Calculated properties

[r2SCAN meta-GGA] TmZnAsO in P4/nmm (remark: 4f moments left out): magnetization M = 0.00 Bohr magnetons per atom
[Boltzmann equation in r2SCAN+rVV10] rocksalt lead polonide: ratio of coherence conductivity κ_c to total lattice thermal conductivity κ_L at 300 K (BTE with the r2SCAN functional) = 6.00 %, max/min LTC anisotropy at 300 K (DFT-r2SCAN + BTE) = 1.00, lattice thermal conductivity along the least conductive direction at 300 K (BTE, r2SCAN) = 1.77 W/m-K, average phonon linewidth-to-frequency ratio at 300 K from the Boltzmann transport equation with r2SCAN = 6.50 %, average lattice thermal conductivity at 300 K (r2SCAN+rVV10) = 1.8 W/m-K
[r2SCAN meta-GGA] K3Pd2O4(110) surface in Cmcm: WF = 2.81 eV
[r2SCAN+DMFT at 600 K with a fixed double counting, paramagnetic, with an assumed rate for phonons] Mg3Ni2Ge in Fd-3m (remark: with mostly assumed scattering): DMFT resistivity at 600 K = 37 μΩ cm, DMFT Seebeck coefficient at 600 K = -2 uV/K
[Meep, on r2SCAN+rVV10] Ge2Te3 in P-31m: wire-grid PER at 365 nm = 47.7 dB, optical transmission through the wire-grid polarizer (WGP) at 365 nm = 60 %
[r2SCAN+rVV10] Li2MgH4 in Cmmm: V/N = 10.0 Å^3/atom
[r2SCAN meta-GGA] ScPt2 in Fd-3m: shear elastic modulus = 85 GPa, Young modulus = 224 GPa
[GGA-PBEsol] HoCo2Ge2 in I4/mmm: volumetric mass density = 9.42 g cm⁻³, D(E_F) = 0.58 per eV per atom
[AMSET (on r2SCAN's bands)] Ba2SrMoO6 in P2_1/c: photodiode electron mobility μ_n = 14.2 cm²/Vs, photodiode hole mobility μ_h = 1.3 cm²/Vs
[r2SCAN meta-GGA] CaCu3Ga2(110) surface in Cmmm: surface formation energy = 1.04 J/m2
[HSE06 hybrid DFT] BaMnTeO6 in P312, temperature: 300: HSE06-BTE ratio of four-phonon to total scattering for heat-conducting modes at T = 300 K = 6.2 %, Λ at κ_cum/κ_L = 0.5 (HSE06 phonon BTE, 300 K) = 25.5 nm
[Boltzmann equation in the hybrid HSE06] LaAuO2 in R-3m: ratio of coherences' conductivity κ_C to total lattice thermal conductivity at 300 K (Boltzmann equation, HSE06) = 1.25 %, highest-to-lowest directional ratio of lattice thermal conductivity κ_l at 300 K obtained by solving the BTE with HSE06 = 1.44, phonon thermal conductivity κ_ph in the direction where it is lowest, from the Boltzmann equation with HSE06 at 300 K = 8.02 W/m-K, mean phonon Γ/ω (HSE06, 300 K) = 2.8 %, HSE06 lattice thermal conductivity κ_lat at 300 K, averaged over x, y and z = 9.21 W/m-K
[r2SCANh] NaTlS2 in Pna2_1: magnetization M = 0.00 Bohr magnetons per atom
[r2SCAN meta-GGA] WC-type ZrSe: V/N = 20.1 Å^3/atom
[r2SCAN+rVV10] Sc3SiSe2 in C2/c: ΔH_f = -1.57 eV atom⁻¹
[Boltzmann equation in r2SCAN] Ga8O5(BO4)(BO3)3 in Cm: ratio of coherence conductivity κ_c to total lattice thermal conductivity κ_L at 300 K (BTE with the r2SCAN functional) = 7.96 %, max/min LTC anisotropy at 300 K (DFT-r2SCAN + BTE) = 1.82, lattice thermal conductivity along the least conductive direction at 300 K (BTE, r2SCAN) = 3.99 W/m-K, average phonon linewidth-to-frequency ratio at 300 K from the Boltzmann transport equation with r2SCAN = 1.55 %, average lattice thermal conductivity at 300 K (r2SCAN) = 5.3 W/m-K
[r2SCAN+rVV10] GaGe2Sb in I-42d: bulk modulus B_0 = 60 GPa
[r2SCAN, Reuss's bound at 300 K] AgZn2AlTe4 in I-42m: r2SCAN Reuss-averaged bulk modulus at 300 K = 47.0 GPa
[HSEsol] Al4SnS8 in R3m: computed direct gap E_g^dir = 1.41 eV, computed fundamental gap including spin–orbit effects = 1.37 eV, volumetric mass density = 3.25 g cm⁻³, E_hull (compound itself excluded from the hull) = 24 meV per atom
[Boltzmann transport at a constant relaxation time (r2SCAN's bands fitted to HSE06's, with spin-orbit coupling)] perovskite SrBiO3, temperature: 900, bands: hse06, doping: 19: Seebeck coefficient at 900 K and an electron concentration of 10¹⁹ cm⁻³ in the constant relaxation time approximation = -367 uV/K, conductivity effective mass m*_c for 10¹⁹ cm⁻³ n-type doping at 900 K = 0.44 m0, Fermi surface complexity factor at an electron concentration of 10¹⁹ cm⁻³ and 900 K = 1.5, (S²σ)_max for electron doping (CRTA, τ = 10 fs, T = 900 K) = 39.4 μW/(cm K²), peak thermoelectric power factor (PF) for electrons along the most favorable axis at 900 K with a constant relaxation time of 10 fs = 46.4 μW/(cm K²), thermoelectric power factor (PF) anisotropy ratio, best/worst axis, with electron doping optimized for the best axis (T = 900 K) = 1.6
[r2SCAN meta-GGA] Cd2Sn2SbP3 in C2: V/N = 27.6 Å^3/atom
[r2SCAN meta-GGA] TlDy3Te2 in C2/m, temperature: 300: four-phonon scattering rate of heat-carrying phonons normalized to their total rate at 300 K (Boltzmann equation, r2SCAN functional) = 11.3 %, κ-weighted median phonon MFP (r2SCAN, BTE, 300 K) = 36.5 nm
[r2SCAN's bands fitted to HSE06's (with spin-orbit coupling)] HgP2 in P6_3/mmc: E_g used (HSE06+SOC, < 0 for band overlap) = 0.35 eV
[r2SCANh] SrTa6O16 in Cm: V/N = 12.8 Å^3/atom
[Boltzmann equation in the hybrid HSE06] wolframite-type magnesium wolframate: fraction of the lattice thermal conductivity due to wave-like tunneling at 300 K with the HSE06 hybrid functional = 5.49 %, highest-to-lowest directional ratio of lattice thermal conductivity κ_l at 300 K obtained by solving the BTE with HSE06 = 2.02, phonon thermal conductivity κ_ph in the direction where it is lowest, from the Boltzmann equation with HSE06 at 300 K = 4.45 W/m-K, mean phonon Γ/ω (HSE06, 300 K) = 1.8 %, direction-averaged lattice thermal conductivity κ_lat at 300 K from the HSE06 phonon BTE = 6.48 W/m-K
[r2SCAN meta-GGA] Sr3Ge2N2 in P21/m: absolute reflectance anisotropy between polarizations at 633 nm = 7 points, average interband ε_2 from 800 to 2500 nm = 1.0, average 700–1350 nm optical absorption per particle volume for a small spherical nanoparticle in water = 7.2 μm² per μm³, average 400–700 nm optical absorption per particle volume for a small spherical nanoparticle in water = 10.3 μm² per μm³
[r2SCAN meta-GGA] RbTbTe2 in R-3m: r2SCAN-BTE κ_l ∥ a at 300 K = 2.66 W/m-K, r2SCAN lattice thermal conductivity κ_L in the b direction at 300 K from the phonon Boltzmann equation = 2.66 W/m-K, c-axis lattice thermal conductivity at 300 K from the Boltzmann transport equation with r2SCAN = 1.62 W/m-K, κ-weighted median phonon MFP (r2SCAN, BTE, 300 K) = 14.7 nm, average LTC at 300 K excluding isotope scattering, from r2SCAN Boltzmann transport calculations = 2.34 W/m-K, four-phonon scattering rate of heat-carrying phonons normalized to their total rate at 300 K (Boltzmann equation, r2SCAN functional) = 12.8 %
[time-dependent r2SCAN] coesite (silicon(IV) oxide) in C2/c: main EELS peak energy (TDDFT) = 24.9 eV
[r2SCAN meta-GGA] Sr2Ga3Sn in Fmmm, (110) surface: WF = 3.14 eV
[r2SCAN+rVV10] K2SnO3 in Pnma: r2SCAN-BTE κ_l ∥ a at 300 K = 2.48 W/m-K, r2SCAN lattice thermal conductivity κ_L in the b direction at 300 K from the phonon Boltzmann equation = 1.39 W/m-K, c-axis lattice thermal conductivity at 300 K from the Boltzmann transport equation with r2SCAN = 1.07 W/m-K, κ-weighted median phonon MFP (r2SCAN, BTE, 300 K) = 4.0 nm, average LTC at 300 K excluding isotope scattering, from r2SCAN Boltzmann transport calculations = 1.66 W/m-K, four-phonon scattering rate of heat-carrying phonons normalized to their total rate at 300 K (Boltzmann equation, r2SCAN functional) = 17.3 %
[r2SCAN meta-GGA] SrAgIn4(010) surface in Cmcm: surface formation energy = 0.61 J/m2
[r2SCAN meta-GGA] RbBePO4 in Pna21: bulk modulus B_0 = 65 GPa